DFT results

trigonal BaCaZn2Si2 [#164] by DFT-r2SCAN => shear modulus 40.7 GPa, Young's modulus E 97.4 GPa, Poisson's ratio 0.20, ρ 4.25 g/cm^3, K 51.9 GPa, AU 0.70
hexagonal NiPt3 [#187] by DFT-r2SCAN => number of 3d electrons per nickel atom in filled states 8.6, EF-referenced center of mass of the occupied Ni 3d partial DOS -2.27 eV, number of 5d electrons per platinum atom in filled states 9.0, EF-referenced center of mass of the occupied Pt 5d partial DOS -3.46 eV
Y(CN2)F [P21/m] by DFT-r2SCAN => EFG tensor eigenvalue Vzz for Y 7.11 ×10²¹ V/m², electric field gradient asymmetry η at the yttrium nucleus 0.50, EFG tensor eigenvalue Vzz for C -4.20 ×10²¹ V/m², electric field gradient asymmetry η at the carbon nucleus 0.19, EFG tensor eigenvalue Vzz for F -3.45 ×10²¹ V/m², electric field gradient asymmetry η at the fluorine nucleus 0.43
cubic AcAs [#225] by r2SCAN+rVV10 => formation energy from the elements -1.78 eV per atom
orthorhombic BaInGa2Sn [#44] by DFT-r2SCAN => second-order elastic constant C11 59.3 GPa, second-order elastic constant C12 49.9 GPa, second-order elastic constant C13 29.0 GPa, second-order elastic constant C22 58.9 GPa, second-order elastic constant C23 27.5 GPa, second-order elastic constant C33 77.7 GPa
rhombohedral K3MnCrO8 [#160] by DFT-r2SCAN => in-plane electron effective mass m*ab 25 m0
cubic InGa2Sn3 [#224] by DFT-r2SCAN => volume 26.4 Å³ per atom
orthorhombic Ni3Au5 [#65] by DFT-r2SCAN => mean atoms-in-molecules (AIM) charge on Ni 0.38 e, mean atoms-in-molecules (AIM) charge on Au -0.23 e
CaPdBN [P4/nmm] by DFT-r2SCAN => shear modulus 65.3 GPa, Young's modulus E 168 GPa, Poisson's ratio 0.28, ρ 5.28 g/cm^3, K 127 GPa, AU 0.34
rhombohedral Cs3Pr3NpS8 [#166] by r2SCAN+rVV10 => EFG tensor eigenvalue Vzz for Cs -13.4 ×10²¹ V/m², electric field gradient asymmetry η at the cesium nucleus 0.35, Cs quadrupolar coupling constant CQ (absolute value) 1.11 MHz, highest zero-field quadrupole resonance frequency of the Cs nuclei 0.235 MHz
orthorhombic Y5In3 [#65] by DFT-r2SCAN => number of 4d electrons per yttrium atom in filled states 2.0, EF-referenced center of mass of the occupied Y 4d partial DOS -1.38 eV, number of 5s electrons per indium atom in filled states 1.2, EF-referenced center of mass of the occupied In 5s partial DOS -5.59 eV, number of 5p electrons per indium atom in filled states 2.5, EF-referenced center of mass of the occupied In 5p partial DOS -1.62 eV
monoclinic MgCoMn3O8 [#12] by r2SCAN+U => me* (7° from [10−1]) 0.74 m0, b-axis electron effective mass 1.6 m0, conduction-band effective mass at 27° from the normal to the (001) plane 2.9 m0
CsFe3(SeO3)2F6 [P-3m1] by r2SCAN+U => bulk elastic modulus 48 GPa
triclinic C27H29NO6S [#1] by r2SCAN+rVV10 => second-order elastic constant C44 5.4 GPa, second-order elastic constant C55 6.1 GPa, second-order elastic constant C66 4.9 GPa, second-order elastic constant C14 0.6 GPa, second-order elastic constant C15 -0.9 GPa, second-order elastic constant C16 0.9 GPa
GdSbI6 [C2] by r2SCAN+rVV10 => hole effective mass at 5 degrees from the direction perpendicular to the bc plane 0.83 m0, hole effective mass mh* at 5° from [001] 1.6 m0, hole effective mass along the b axis 2.0 m0
orthorhombic Pd4CuGa [#65] by DFT-r2SCAN => shear modulus 56.8 GPa, Young's modulus E 154 GPa, Poisson's ratio 0.35, ρ 11 g/cm^3, K 175 GPa, AU 1.5